When a free-standing (111) slab of polar orthorhombic (Pca21) ZrO<sub>2</sub> with 6 cation layers (polar axis c, with 1 × (OH⁻ added on the positive face and H⁺ added on the negative face), doped with 1 Ge for Zr per 46 Å² cell, dopants in the outermost cation layer at the polarization's positive face) is calculated with one-shot HSE06 on r2SCAN+rVV10 orbitals and geometries (remark: the same calculation in r2SCAN+rVV10 missed its lab check), the segregation energy from the film's middle (negative if favorable) is -0.642 eV per Ge.
When potassium incorporated on the indium sublattice (KIn) in indium aluminum arsenide In<sub>3</sub>AlAs<sub>4</sub> (P-43m, no. 215) (alloy with ordered site occupancies, growth conditions best suited to forming the defect, μ_K − μ_K(elemental) = -1.23 eV, μ_In − μ_In(elemental) = -0.61 eV) is calculated with r2SCAN+rVV10 with HSE06 band edges + a polaron self-interaction correction (remark: not converged with the cell's size; not checked against measurements), the formation energy with Fermi level at valence band top (charge -1) is 3.72 eV and the formation energy with Fermi level in mid gap is 3.20 eV.